r²SCAN+rVV10 run on Sn4Se3S (#6), (1 0 2) slab, outermost layer S, subsurface Se and, on the other side, outermost layer Se, subsurface Se and 2 Sn finished: mean E_surf = 0.37 J m-2, mean surface stress (f_xx + f_yy)/2 (tension positive) = 0.1 N/m
r2SCAN run on barium zinc niobium oxide (#164), (10-10) slab, outermost layer half a layer of BaZnO, subsurface 2 O finished: mean E_surf = 1.04 J m-2, mean surface stress (f_xx + f_yy)/2 (tension positive) = 0.0 N/m
r2SCAN run on L12 Ni3Cu, (1 1 0) slab, outermost layer 2 Ni, subsurface NiCu and, on the other side, outermost layer NiCu, subsurface 2 Ni finished: mean E_surf = 2.34 J m-2, mean surface stress (f_xx + f_yy)/2 (tension positive) = 1.7 N/m
r2SCAN run on tetragonal Heusler Rh2FeSn, (1 0 1) slab, outermost layer Sn, subsurface Rh and, on the other side, outermost layer Rh, subsurface Fe finished: mean E_surf = 2.02 J m-2, mean surface stress (f_xx + f_yy)/2 (tension positive) = 3.5 N/m
r2SCAN run on Gd5In3O (I4/mcm), (101) surface, ending in half a plane of In over Gd and, on the other side, ending in half a plane of In over 3 Gd finished: mean E_surf = 1.10 J m-2, mean surface stress (f_xx + f_yy)/2 (tension positive) = 0.3 N/m
r2SCAN run on Sr2SnMoO6 (#14), (0 1 1) slab, outermost layer half a layer of Sn, subsurface O finished: mean E_surf = 0.43 J m-2, mean surface stress (f_xx + f_yy)/2 (tension positive) = 0.6 N/m
r2SCAN run on Rb2Be2Si2O7 (#34), (0 1 0) slab, outermost layer Rb2O, subsurface Si and, on the other side, outermost layer Si, subsurface Be2O6 finished: mean E_surf = 0.80 J m-2, filled surface-state level above E_v = 0.90 eV, mean surface stress (f_xx + f_yy)/2 (tension positive) = -0.1 N/m
r2SCAN run on La2Pd3AlSi4 (#115), (0 0 1) slab, outermost layer half a layer of La, subsurface Pd and, on the other side, outermost layer half a layer of La, subsurface Si finished: mean E_surf = 1.58 J m-2, mean surface stress (f_xx + f_yy)/2 (tension positive) = 1.0 N/m
r2SCAN run on Ni4GeSi3 (#6), (1 0 0) slab, outermost layer Si, subsurface 2 Ni and, on the other side, outermost layer Ge, subsurface Ni finished: mean E_surf = 2.10 J m-2, mean surface stress (f_xx + f_yy)/2 (tension positive) = 2.5 N/m
r2SCAN run on L21 ScCu2Al, (1 0 0) slab, outermost layer 2 Cu, subsurface ScAl and, on the other side, outermost layer ScAl, subsurface 2 Cu finished: mean E_surf = 1.85 J m-2, mean surface stress (f_xx + f_yy)/2 (tension positive) = 2.3 N/m
r2SCAN run on MgZn3S4 (#215), (2 1 0) slab, outermost layer Mg (out of MgZn), subsurface half a layer of S, half a layer of Zn and 2 S and, on the other side, outermost layer half a layer of Zn, subsurface half a layer of S, Zn (out of MgZn) and 2 S finished: mean E_surf = 0.73 J m-2, mean surface stress (f_xx + f_yy)/2 (tension positive) = 0.2 N/m
r²SCAN+U run on MnFe3O5 (#63), (0 0 1) slab, outermost layer MnO, subsurface O and, on the other side, outermost layer O, subsurface Fe finished: mean E_surf = 1.16 J m-2, filled surface-state level above E_v = 0.32 eV, mean surface stress (f_xx + f_yy)/2 (tension positive) = -1.7 N/m
r2SCAN run on zinc germanium diarsenide (#160), (10-11) slab, outermost layer half a layer of Zn, subsurface As finished: mean E_surf = 0.78 J m-2, mean surface stress (f_xx + f_yy)/2 (tension positive) = 1.1 N/m
r2SCAN run on Ti3Cu4 (#139), (1 0 1) slab, outermost layer Ti, subsurface Cu and Ti and, on the other side, outermost layer Cu, subsurface Ti finished: mean E_surf = 2.33 J m-2, mean surface stress (f_xx + f_yy)/2 (tension positive) = 2.0 N/m
r2SCAN run on Sc4Mg3Ga (#123), (0 0 1) slab, outermost layer Sc, subsurface Mg and, on the other side, outermost layer Mg, subsurface Sc and Mg finished: mean E_surf = 1.08 J m-2, mean surface stress (f_xx + f_yy)/2 (tension positive) = 1.6 N/m
r2SCAN run on HfVSi (#129), (1 0 1) slab, outermost layer half a layer of Hf, subsurface Hf and, on the other side, outermost layer half a layer of Hf, subsurface V finished: mean E_surf = 3.01 J m-2, mean surface stress (f_xx + f_yy)/2 (tension positive) = 1.2 N/m
r2SCAN run on Cu2CdSiSe3S (#8), (0 0 1) slab, outermost layer half a layer of Cu, subsurface 2 Se and, on the other side, outermost layer half a layer of Cu, subsurface Se finished: mean E_surf = 0.31 J m-2, mean surface stress (f_xx + f_yy)/2 (tension positive) = 0.1 N/m
r2SCAN run on Fe7Al12 (#2), (0 0 1) slab, outermost layer half a layer of Al, subsurface Al and Fe and, on the other side, outermost layer half a layer of Al, subsurface Al, Al and Fe finished: mean E_surf = 1.86 J m-2, mean surface stress (f_xx + f_yy)/2 (tension positive) = 1.2 N/m
r2SCAN run on Ag2InGaS4 (#82), (1 0 1) slab, outermost layer Ag, subsurface S and, on the other side, outermost layer S, subsurface Ga finished: mean E_surf = 0.43 J m-2, mean surface stress (f_xx + f_yy)/2 (tension positive) = 0.0 N/m
r2SCAN run on Be2SnSiP4 (#82), (0 0 1) slab, outermost layer half a layer of BeSn, subsurface 2 P finished: mean E_surf = 1.20 J m-2, depth of empty surface states below the conduction band minimum = 0.49 eV, mean surface stress (f_xx + f_yy)/2 (tension positive) = 1.9 N/m
r²SCAN+rVV10 run on Cr4GeTe8 (#216), (1 1 1) slab, outermost layer half a layer of Cr, subsurface Ge and, on the other side, outermost layer half a layer of Cr, subsurface 3 Te finished: mean E_surf = 0.59 J m-2, mean surface stress (f_xx + f_yy)/2 (tension positive) = 0.2 N/m
r2SCAN run on Co2GaAl (P4/mmm), (100) surface, ending in CoGa over CoAl and, on the other side, ending in CoAl over CoGa finished: mean E_surf = 2.00 J m-2, mean surface stress (f_xx + f_yy)/2 (tension positive) = 2.4 N/m
r2SCAN run on AlB2-type BaGa2 (P6/mmm), (0001) surface, ending in Ba over 2 Ga and, on the other side, ending in 2 Ga over Ba finished: mean E_surf = 0.97 J m-2, mean surface stress (f_xx + f_yy)/2 (tension positive) = 0.1 N/m
r2SCAN run on C14 NbCo2 (P63/mmc), (10-11) surface, ending in NbCo over Co and, on the other side, ending in Nb over 2 Co finished: mean E_surf = 2.75 J m-2, mean surface stress (f_xx + f_yy)/2 (tension positive) = 2.2 N/m